Calculated properties

## bare W(110), Cl atom (in Cl2MoO; bonded to Mo, and to 2 W of the surface) of the adsorbed product of the step MoO2Cl2 → MoOCl2* + O*, coverage 0.88 per nm²
PBEsol ΔSCF on r2SCAN+rVV10 geometries results
remark: not checked against measurements; the product may have lower forms
Cl 2p3/2 binding energy plus the adsorbate-free surface's work function minus the 2p3/2 binding energy of Cl bonded to Mo in gaseous MoO2Cl2: -2.62 eV

## bare Co(0001), Cl atom (in Cl3Mo; bonded to Mo, and to Co of the surface; one of 2 alike) of the adsorbed product of the step MoCl4* → MoCl3* + Cl* (earlier: MoCl5 dissociates at its bond to Cl), coverage 1.19 per nm²
r2SCAN ΔSCF on r2SCAN+rVV10 geometries results
remark: not checked against measurements; the product may have lower forms
Cl 2p3/2 binding energy plus the adsorbate-free surface's work function minus the 2p3/2 binding energy of Cl bonded to H in gaseous HCl: -3.93 eV
initial-state contribution to the chlorine 2p3/2 chemical shift from chlorine bonded to hydrogen in HCl vapour, corrected by adding the adsorbate-free substrate's work function: 0.42 eV
Cl 2p3/2 BE shift due to final-state effects, referenced to Cl bound to H in HCl vapor (WF of the adsorbate-free surface added to the BE): -4.35 eV

## clean TiN(100), Cl atom (bonded to Ti of the surface; one of 2 alike) of the adsorbed product of the step HfCl3* → HfCl2* + Cl* (earlier: HfCl4 dissociates at its bond to Cl), coverage 0.86 per nm²
RPBE ΔSCF on r2SCAN+rVV10 geometries results
remark: not checked against measurements; the product may have lower forms
Cl 2p3/2 binding energy plus the adsorbate-free surface's work function minus the 2p3/2 binding energy of Cl bonded to Hf in gaseous HfCl4: -5.47 eV

## clean NiAl(110), Cl atom (bonded to Al, and to Al of the surface; one of 2 alike) of intact adsorbed AlCl3, coverage 1.08 per nm²
PBEsol ΔSCF on r2SCAN+rVV10 geometries results
remark: not checked against measurements
Cl 2p3/2 binding energy plus the adsorbate-free surface's work function minus the 2p3/2 binding energy of Cl bonded to Al in gaseous AlCl3: -2.69 eV